Computed values

r2SCAN predicts that the (10$\bar{1}$7) surface plane of LiGe$_{3}$SbTe$_{5}$ in R3m (remark: perhaps lowered by a distortion) has a surface energy per unit area of 0.2 J/m2.
r2SCAN+rVV10 gives Cs2NaAsBr6 in Fm-3m a theoretical bandgap of 2.7 eV.
linear response in r2SCAN predicts that YLi$_{4}$P$_{2}$ in R$\bar{3}$m has a λ$_{ep}$ (r2SCAN, with any SOC correction) of 0.28.
r2SCAN with the gap of HSE06, with independent particles predicts that MoMg$_{3}$O$_{6}$ in R$\bar{3}$ has a max. principal optical refractive index extrapolated to zero photon energy of 2.13 and a WDD single-effective-oscillator energy E$_{o}$ of 6.6 eV.
r2SCAN predicts that Cs2Cd2S3 in C2/m has a κ$_{L}$ along a at 300 K (BTE, r2SCAN) of 0.52 W m-1 K-1, a r2SCAN lattice thermal conductivity κ$_{L}$ in the b direction at 300 K from the phonon Boltzmann equation of 0.77 W m-1 K-1, a κ$_{L}$ along c at 300 K (r2SCAN-BTE) of 0.43 W m-1 K-1, a phonon mean free path at 50% cumulative lattice thermal conductivity at 300 K (BTE, r2SCAN) of 2.8 nm, an isotropic average of the lattice thermal conductivity tensor at 300 K without isotopic disorder (phonon Boltzmann equation, r2SCAN meta-GGA) of 0.56 W m-1 K-1 and a four-phonon (4ph) share of scattering among the phonons responsible for heat transport at 300 K from the Peierls–Boltzmann equation in r2SCAN of 23.3 %.
r2SCAN predicts that TiHf$_{2}$N in Immm has an ω$_{p}$,mid/ω$_{p}$,max (principal values) of 0.67, a solar absorptivity of a planar surface of 46 %, a daylight transmittance at a film thickness of 10 nm of 24 %, a Q$_{LSP}$ (−ε′/ε″) at 633 nm of 0.00, a reflectivity at 633 nm of 55 % and a reflectance contrast between polarisations at 633 nm of 15 points.
derived from AMSET without the carriers' screening of phonons (r2SCAN's bands fitted to HSE06's, with spin-orbit coupling), and from the phonons' Boltzmann equation (r2SCAN) gives AlScCO in P6$_{3}$mc a maximum figure of merit zT under electron doping at 300 K based on the computed lattice thermal conductivity of 0.0191.
PBEsol gives GaPd$_{5}$P in P4/mmm a volume per atom of 14 Å³/atom.
r2SCAN+rVV10 gives Gd4Te7 in P2 a magnetic moment per atom of 0.0 μB per atom.
HSE06 predicts that FeCaOSe in Pnma has a phonon MFP at 50% of cumulative κ$_{L}$ at 300 K from the HSE06 Boltzmann transport equation of 55.7 nm and a four-phonon scattering rate normalized to the total rate for heat-carrying phonons at 300 K (BTE at the HSE06 level) of 8.0 %.
HSE06 gives Bi$_{2}$Ca$_{3}$O in Cmcm a mass density of 5.70 g/cc.
HSE06 gives Nb$_{2}$CaO$_{4}$ in Pbcm a formation enthalpy of -2.8 eV per atom.